Calculated properties

DFT (r2SCAN) run on wurtzite GaN [P63mc, hexagonal], phosphorus–lithium defect pair (P_N–Li_Ga), charge -2, C3v symmetry, local vibrational mode: the 6th highest of 7, 2-fold degenerate, in a phonon gap (remark: its lab check passed, but had no case like this) finished: wave number within the harmonic approximation = 410 cm⁻¹, harmonic vibrational wavenumber after ⁷Li → ⁶Li substitution of the defect Li atom = 416 cm⁻¹
r²SCAN on r²SCAN+rVV10 geometries run on pristine Mo(110), surface Mo atom (bonded to 10 Mo, and to Cl of the adsorbate; 0.1 Å above the adsorbate-free surface's top heavy atom; one of 2 alike) beside intact adsorbed SiMeCl3, coverage 0.89 per nm² (remark: at best metastable, as a reacted form is lower) finished: Bader charge on Mo in the ground state = 0.05 e, q_Bader(Mo) with the core hole (hole charge included) = -0.38 e
HSE06 on r²SCAN geometries run on amorphous oxide with a metal composition of In:Ga:Zn = 1:1:2, Ga atom (bonded to 4 O; 3.69 Å from the defect) at an O vacancy holding two H (charge +2; as one H on metal and a hydroxyl; the missing O was bonded to 1 In, 1 Ga and 2 Zn; nearest metals Zn at 2.0 Å, Zn at 2.0 Å, In at 2.2 Å, Ga at 2.4 Å and Zn at 3.4 Å) (remark: such values missed their lab check; a learned potential made the glass) finished: nuclear quadrupole coupling constant C_Q of ⁷¹Ga = 12.1 MHz
r²SCAN ΔSCF on r²SCAN+rVV10 geometries run on bare monoclinic HfO2(-111), surface Hf atom (bonded to 6 O, and to F of the adsorbate; 0.9 Å below the adsorbate-free surface's top heavy atom; one of 3 alike) beside reacted SF4 (split into F3S (on Hf and O) and F (on Hf)), coverage 0.76 per nm² (remark: its lab check passed, but had no case like this; its calibration, in a metal, may not carry over; other products may be lower; less sure for a transition metal in a compound) finished: E_B(Hf 4f7/2) (adsorbate-free surface E_vac = 0, calibrated to one experimental line) = 21.69 eV
r²SCAN+rVV10 run on α-cristobalite SiO2(101) with a single-silanol density of 4.9 nm⁻², band of the antisymmetric Mo-N stretch of N bonded to two C and Mo (mixed with the symmetric N-C stretch of CH3 bonded to N; rock of CH3 bonded to N; one mode per cell) at the reacting site after the step O-Mo(NMe2)3* → O-MoH(NMe2)2* + MeN=CH2 (earlier: Mo(NMe2)4 binds at O-H and loses NMe2 as HNMe2), 1.6 nm² cell (remark: such values missed their lab check in r2SCAN+rVV10; the product may have lower forms) finished: wave number (harmonic) = 595 cm⁻¹, harmonic vibrational frequency upon H-to-D isotopic substitution = 541 cm⁻¹
DD-RSH-CAM run on B-O5Ta2, bismuth dopant on a tantalum site (remark: this charge state isn't settled) finished: shortest Bi–O separation, defect charge +2 = 1.96 Å, off-center distance of the Bi dopant, charge state +2 = 0.27 Å
r²SCAN+rVV10 run on freestanding ZrO2 membrane with (-111) faces and 6 cation layers, derived from the monoclinic P21/c polymorph, with 2 H2O taken up on each face, doped with 1 Si for Zr per 44 Å² cell, dopants in the outermost cation layer (remark: not checked against measurements; includes a lasting rearrangement of the host) finished: average bond-vector change from doping in cation layer 1, counting from the doped side = 0.51 Å, average bond-vector change from doping in cation layer 2, counting from the doped side = 0.10 Å, average bond-vector change from doping in cation layer 3, counting from the doped side = 0.05 Å, average bond-vector change from doping in cation layer 4, counting from the doped side = 0.03 Å, average bond-vector change from doping in cation layer 5, counting from the doped side = 0.01 Å, average bond-vector change from doping in cation layer 6, counting from the doped side = 0.01 Å
rev-vdW-DF2 run on bare hexagonal La2O3(0001), ordered monolayer of the amine C4H11N (R-NH2 → RNH2*, R = butyl), 2.99 molecules per nm², 2 per cell (remark: this kind of calculation missed its lab check; such changes were mostly too negative) finished: vacuum level shift ΔE_vac on coating, excluding band bending = -1.18 eV